Simulation summary

YNiAl$_{4}$ (P2$_{1}$/m, No. 11), neutral Y vacancy defect, calculated in a cell of 24 atoms | v2-sregTM | density of states within about 0.4 eV of the Fermi level 0.341 states/eV per atom